HSE06 on r2SCAN geometries run on amorphous Ga-Zn mixed oxide with a molar Ga-to-Zn ratio of 1:1, Ga atom (bonded to 4 O at 1.82 to 1.88 Å) (the lower in coupling of 2 such), pristine, quenched model 3 (remark: such values missed their lab check; a learned potential made the glass; the sign means little, as η is near 1) finished: quadrupole coupling C_Q of ⁷¹Ga = -12.8 MHz
LAK on r2SCAN geometries run on a-Ga2O3, Ga atom (bonded to 4 O and 1 H; to 4 O without the defect; 1.78 Å from the defect) at interstitial H (charge -1; as H on metal; nearest metals Ga at 1.6 Å, Ga at 1.8 Å, Ga at 2.8 Å, Ga at 2.9 Å and Ga at 3.0 Å) (remark: such values missed their lab check; a learned potential made the glass; usually not the lowest form at this charge) finished: quadrupole coupling C_Q of ⁷¹Ga = -20.6 MHz
HSE06 on r2SCAN geometries run on amorphous In-Ga oxide (In:Ga = 1:5), Ga atom (bonded to 4 O; to 5 O without the defect; 2.90 Å from the defect) at interstitial H (charge -1; as H on metal; nearest metals In at 1.7 Å, Ga at 2.3 Å, Ga at 2.7 Å, Ga at 2.9 Å and Ga at 3.0 Å) (remark: such values missed their lab check; a learned potential made the glass; usually not the lowest form at this charge; includes a lasting rearrangement of the glass) finished: quadrupole coupling C_Q of ⁷¹Ga = -17.2 MHz
LAK on r2SCAN geometries run on amorphous In-Ga mixed oxide with a molar In-to-Ga ratio of 1:2, Ga atom (bonded to 5 O; 2.23 Å from the defect) at an O vacancy (charge +2; the missing O was bonded to 1 In and 2 Ga; nearest metals Ga at 2.1 Å, Ga at 2.2 Å, In at 2.9 Å, In at 3.3 Å and Ga at 3.4 Å) (remark: such values missed their lab check; a learned potential made the glass) finished: quadrupole coupling C_Q of ⁷¹Ga = 10.7 MHz